DFT results

DFT-HSE06 predicts that the (N_O + F_O) complex in HfO2 in Pca2_1 (charge +1, spin 1/2, on the O site with 3 Hf at a mean 2.10 Å and the O site with 3 Hf at a mean 2.10 Å, about C1 symmetry, nucleus: Hf with 5 O at 2.03 to 2.20 Å, 1 N at 2.16 Å and 1 F at 2.34 Å, 2.16 Å from the atom with the most spin) (remark: the electron may be partly the host's own; the isotropic part lacks core polarization) has a ¹⁷⁷Hf principal hyperfine coupling constant (smallest in magnitude) of -15.7 MHz, a ¹⁷⁷Hf principal hyperfine coupling constant (middle by magnitude) of -16.8 MHz and a largest-magnitude principal value of the ¹⁷⁷Hf hyperfine tensor of -18.6 MHz.